First-principles data

According to r²SCAN+rVV10, perovskite LaLuO$_3$ has an enthalpy of formation of -3.84 eV per atom.
According to r²SCAN+rVV10, SrAuGa (Pnma) has an enthalpy of formation of -0.69 eV per atom.
At the r2SCAN level, Li$_2$AcCu$_9$ (R-3m) shows an enthalpy of formation of -0.05 eV per atom.
At the r2SCAN level, In$_3$AsP$_2$ (Cc) shows an enthalpy of formation of -0.38 eV per atom.
At the B3LYP level, Zn$_{16}$CO$_{15}$ (Cm) shows an enthalpy of formation of -1.42 eV per atom.
According to r2SCAN, TiAu4 (I4/m) has an enthalpy of formation of -0.31 eV per atom.
According to r²SCAN+rVV10, GeMoO$_2$ (R-3m) has an enthalpy of formation of -1.34 eV per atom.
At the r²SCAN+rVV10 level, Ac2Ga2Te (R-3m) shows an enthalpy of formation of -1.22 eV per atom.
At the r²SCAN+rVV10 level, GdAsTe (Pnma) shows an enthalpy of formation of -1.38 eV per atom.
According to r2SCAN, Ca$_3$AgO$_4$ (Pm-3m) has an enthalpy of formation of -2.48 eV per atom.
According to r2SCAN, LiSrCa$_2$ (P4mm) has an enthalpy of formation of 0.01 eV per atom.
At the r2SCAN level, YPtAs (P6$_3$/mmc) shows an enthalpy of formation of -1.38 eV per atom.